First-principles data

HSE06 predicts that triclinic Mn$_3$PaO$_6$ (P1, triclinic) has a computed smallest direct gap of 3.37 eV and a computed E$_{gap}$ with SO coupling of 2.40 eV.
HSE06 predicts that rhombohedral Ge$_2$TeS (R-3m, rhombohedral) has a computed smallest direct gap of 0.50 eV.
HSE06 predicts that tetragonal Ga$_2$TeS$_2$ (I4$_1$md, tetragonal) has a computed smallest direct gap of 3.03 eV and a computed E$_{gap}$ with SO coupling of 2.73 eV.
HSE06 gives orthorhombic Ti$_2$Sn$_3$O$_{10}$ (Cmm2, orthorhombic) a computed smallest direct gap of 3.59 eV.